Calculations on a neutral vacant Mo site (site 3 of 5) in orthorhombic Mo12PtGe3 (Pmmm) (32-atom cell, from the pure elements) with optB88-vdW (remark: doubtful: it includes the strain energy of another functional's geometry) yield a formation energy of 2.12 eV.

With r2SCAN+SOC, we obtain for a neutral vacant Pt site in tetragonal MgRh2Pt (P4/mmm) (32-atom cell, from the pure elements) a formation energy of 2.60 eV.

With r2SCAN, we obtain for a neutral Mg-on-Cd antisite (site 2 of 2) in tetragonal Mg5Cd3S8 (P-4) (32-atom cell, from the pure elements) a formation energy of -1.69 eV.

With r2SCAN+rVV10, we obtain for a neutral vacant Ru site (next to 3 Pd, 2 Pt, 3 Ru and 5 Si) in monoclinic Ru3PtPd2Si3 (Pm) (36-atom cell, from the pure elements) a formation energy of 0.64 eV.

With r2SCAN+D3(BJ), we obtain for a neutral vacant Ta site (site 1 of 2) in monoclinic Ta2W2S3Se5 (Pm) (24-atom cell, from the pure elements) a formation energy of 4.54 eV.

Calculations on neutral Li in an interstitial position in tetragonal MgCd2Zn2O5 (I-4m2) (50-atom cell, from the pure elements) with PBEsol yield a formation energy of -1.41 eV.

With PBEsol, we obtain for a neutral vacant Ni site in hexagonal TaNi3 (P6_3/mmc) (24-atom cell, Ni-rich) a formation energy of 2.10 eV.

With optB88-vdW, we obtain for a neutral native Ti interstitial in tetragonal TiPt5P (P4/mmm) (28-atom cell, from the pure elements) (remark: doubtful: it includes the strain energy of another functional's geometry) a formation energy of 2.37 eV.

With MACE-MPA-0 (machine-learned potential), we obtain for a neutral vacant Ta site (site 2 of 2) in tetragonal Ta3Nb5 (P4/mmm) (32-atom cell, Nb-rich) a formation energy of 2.61 eV.

With LDA, we obtain for a neutral Ga vacancy in RbGaBiH (P3m1) (36-atom cell, from the pure elements) (remark: doubtful: it includes the strain energy of another functional's geometry) a formation energy of 1.47 eV.

With rev-vdW-DF2, we obtain for a neutral vacant N site (site 2 of 6) in monoclinic Ga7AlN6P2 (Cm) (32-atom cell, from the pure elements) (remark: doubtful: it includes the strain energy of another functional's geometry) a formation energy of 4.00 eV.

With r2SCAN-L, we obtain for a neutral Ti vacancy (site 4 of 4) in Ti3Se5 (P-1) (32-atom cell, Ti-rich) (remark: doubtful: it includes the strain energy of another functional's geometry) a formation energy of 3.24 eV.

With r2SCAN+D3(BJ)-ATM, we obtain for a neutral Cu vacancy in Ag4CuIn3 (P3m1) (32-atom cell, from the pure elements) (remark: doubtful: it includes the strain energy of another functional's geometry) a formation energy of 0.11 eV.

With PBEsol, we obtain for a neutral vacant Pd site (5-fold site) in tetragonal La2Pd3InSn4 (P-4m2) (30-atom cell, from the pure elements) a formation energy of 1.18 eV.

Calculations on a neutral Ca vacancy in Sr2CaGa2Ge2 (Immm) (35-atom cell, from the pure elements) with r2SCAN yield a formation energy of 2.77 eV.

With LDA, we obtain for neutral H in an interstitial position in trigonal CaFeTeO6 (P312) (27-atom cell, from the pure elements) (remark: doubtful: it includes the strain energy of another functional's geometry) a formation energy of 2.36 eV.

With rVV10, we obtain for a neutral Se vacancy (site 4 of 4) in HfPt4S2Se8 (P-3m1) (45-atom cell, from the pure elements) a formation energy of 1.61 eV.

With r2SCAN+rVV10, we obtain for a neutral Mo-on-Te antisite (site 1 of 3) in monoclinic Mo4SSe4Te3 (Cm) (24-atom cell, from the pure elements) a formation energy of 4.07 eV.

With SevenNet-0 (machine-learned potential), we obtain for a neutral vacant O site (site 2 of 6) in monoclinic ZrTiGe4O12 (C2) (36-atom cell, from the pure elements) a formation energy of 4.39 eV.

With rMS-RPBEl, we obtain for a neutral vacant Sr site in tetragonal Sr2MgIr3Sb4 (P-4m2) (30-atom cell, from the pure elements) (remark: doubtful: it includes the strain energy of another functional's geometry) a formation energy of 3.57 eV.

Calculations on a neutral Rh-on-Zn antisite in tetragonal Sc2Rh5ZnB2 (P4/mbm) (40-atom cell, from the pure elements) with r2SCAN yield a formation energy of 2.01 eV.

Calculations on a neutral Re-on-Sc antisite (next to 12 Re, 1 Sc and 3 U) in trigonal Sc3URe8 (P3m1) (36-atom cell, from the pure elements) with PET-OMat-S (machine-learned potential) yield a formation energy of 2.28 eV.

Calculations on a neutral S-on-Pb antisite (next to 6 Se) in Pb6SSe4Te (P1) (36-atom cell, from the pure elements) with r2SCAN yield a formation energy of 3.04 eV.

Calculations on a neutral vacant Cl site in monoclinic Cs2UO2Cl4 (C2/m) (36-atom cell, from the pure elements) with r2SCAN (remark: doubtful: it includes the strain energy of another functional's geometry) yield a formation energy of 2.71 eV.

With rVV10, we obtain for a neutral V vacancy (next to 1 S and 5 Se) in Mo2V2S5Se3 (Pm) (24-atom cell, from the pure elements) (remark: doubtful: the cell, or its vacuum, may be too small for this result) a formation energy of 3.73 eV.

Calculations on a neutral Te vacancy (site 2 of 3) in Cd2STe (P3m1) (36-atom cell, from the pure elements) with LDA (remark: doubtful: it includes the strain energy of another functional's geometry) yield a formation energy of 2.54 eV.

With SevenNet-l3i5 (machine-learned potential), we obtain for a neutral S-on-Se antisite (site 4 of 4) in trigonal Ge6SSe4Te (P3m1) (36-atom cell, from the pure elements) a formation energy of 0.01 eV.

With SevenNet-0 (machine-learned potential), we obtain for a neutral vacant Y site (next to 1 Ga, 3 Se and 2 Te) in monoclinic Y4GaTeSe2 (P2/m) (32-atom cell, from the pure elements) a formation energy of 1.39 eV.

Calculations on a neutral vacant Ge site (4-fold site) in tetragonal TiCoGe2 (P4/nmm) (32-atom cell, from the pure elements) with vdW-DF-cx (remark: doubtful: it includes the strain energy of another functional's geometry) yield a formation energy of 2.61 eV.

Calculations on a neutral vacant Hg site in tetragonal CdHgGeSe4 (I-4) (35-atom cell, from the pure elements) with r2SCAN yield a formation energy of 2.23 eV.

With rev-vdW-DF2, we obtain for a neutral vacant In site in tetragonal MgCuIn4 (I4/mcm) (24-atom cell, from the pure elements) (remark: doubtful: it includes the strain energy of another functional's geometry) a formation energy of 0.50 eV.

With r2SCAN+SOC, we obtain for a neutral vacant Y site (site 2 of 3) in triclinic Y5TeSe5 (P-1) (33-atom cell, from the pure elements) (remark: doubtful: it includes the strain energy of another functional's geometry) a formation energy of 1.48 eV.